DFT results

SOGGA11 predicts that HfZr₃N₄ (Pmmm, no. 47) has a bulk modulus of 267 GPa.
CAM-B3LYP predicts that ScTlGeCl₆ (P312, no. 149) has a calculated smallest direct gap of 7.252 eV.